First-principles data

At the DFT-LDA level, the (11-20) surface of HgZn3S4 in P3m1 (7.7 Å film) (remark: doubtful: it includes the strain energy of another functional's geometry) shows a surface energy γ of 0.5 J/m^2.
At the HSE level, tetragonal SnPb3Se4 (100) in I4/mmm, no. 139 (6.1 Å film) (remark: doubtful: it includes the strain energy of another functional's geometry) shows a surface energy γ of 0.1 J/m^2.
At the r²SCAN level, the (010) surface of BaMgF4 in Cmcm (14.4 Å film) shows a surface energy γ of 0.3 J/m^2.
According to SevenNet-l3i5 (machine-learned potential), rhombohedral Gd2CCl (11-20) in R-3m, no. 166 (7.3 Å film) has a surface energy γ of 0.7 J/m^2.
According to r²SCAN, tetragonal Ir2TaMg (110) in P4/mmm, no. 123 (8.5 Å film) has a surface energy γ of 2.3 J/m^2.
At the optB86b-vdW level, the (100) surface of In2GaAs2Sb in I-4m2 (10.7 Å film) (remark: doubtful: it includes the strain energy of another functional's geometry) shows a surface energy γ of 0.6 J/m^2.
According to r²SCAN, tetragonal Cu4Pt5Mo (101) in P4/mmm, no. 123 (10.9 Å film) has a surface energy γ of 2.1 J/m^2.
According to r²SCAN, tetragonal GeSc2Te4 (100) in I-4m2, no. 119 (14.6 Å film) has a surface energy γ of 0.3 J/m^2.
At the SevenNet-0 (machine-learned potential) level, monoclinic Sc6SiTe5 (010) in C2/m, no. 12 (18.3 Å film) shows a surface energy γ of 0.6 J/m^2.
At the HSE level, monoclinic TaCsSBr4 (100) in C2, no. 5 (16.9 Å film) (remark: doubtful: it includes the strain energy of another functional's geometry) shows a surface energy γ of 0.0 J/m^2.
At the HISS level, the (110) surface of TiNb2Mo in Fm-3m (6.8 Å film) (remark: doubtful: it includes the strain energy of another functional's geometry) shows a surface energy γ of 2.5 J/m^2.
At the HSE level, tetragonal Al4CuTi5 (101) in P4/mmm, no. 123 (8.3 Å film) (remark: doubtful: it includes the strain energy of another functional's geometry) shows a surface energy γ of 2.2 J/m^2.
At the HSE level, cubic Ag2Pd6B (111) in Fm-3m, no. 225 (13.9 Å film) (remark: doubtful: it includes the strain energy of another functional's geometry) shows a surface energy γ of 1.1 J/m^2.
According to HSE, orthorhombic RuMn5Nb6 (001) in Immm, no. 71 (12.9 Å film) (remark: doubtful: it includes the strain energy of another functional's geometry) has a surface energy γ of 3.2 J/m^2.
At the r²SCAN level, tetragonal Ga4CuPt (101) in P4/mmm, no. 123 (13.5 Å film) shows a surface energy γ of 1.0 J/m^2.
At the MACE-MPA-0 (machine-learned potential) level, hexagonal Cu4Sc3Si2 (10-10) in P-62m, no. 189 (11.0 Å film) shows a surface energy γ of 1.7 J/m^2.